Zr$_2$Sc$_2$InGa in #187 by MACE-MPA-0 (machine-learned potential) => C44 54.65 GPa, highest Γ-point phonon frequency of the simulation cell 236.0 cm-1, alloy formation enthalpy from the P-6m2 parent compounds Sc$_4$InGa and Zr$_4$InGa 53.13 meV per atom